Simulation summary

With DFT-HSE06, we obtain for Cu3Au-type PtNi$_{3}$ (magnetic moments reversed on every other (111) plane) a DOS within ~0.4 eV of E$_{F}$ of 0.318 states/eV per atom and a maximum spin magnetic moment on a single atom of 0.876 μB.